Calculated properties

- Cr3Mn4 [I4/mmm]: MEAM (force field) (remark: without LO-TO splitting) highest zone-center phonon frequency 241 cm-1
- NiCa₄Se₅ [R3̄m]: MACE-MPA-0 (machine-learned potential) shear modulus (Hill average) 21.44 GPa, Young's modulus (Hill average) 56.36 GPa, elastic constant C11 73.78 GPa, elastic constant C12 45.46 GPa, elastic constant C13 33.04 GPa, elastic constant C33 84.56 GPa
- Al₃BAs₃Sb [Amm2], -2% uniaxial strain along [001]: HSE06 theoretical smallest direct gap 1.418 eV, energy relative to the unstrained cell 2.637 meV/atom, uniaxial stress, positive in tension -1.894 GPa
- SnCuNi₂ [P4/mmm]: WC (remark: doubtful: it includes the strain energy of another functional's geometry) energy relative to the Fm-3m structure 17.26 meV/atom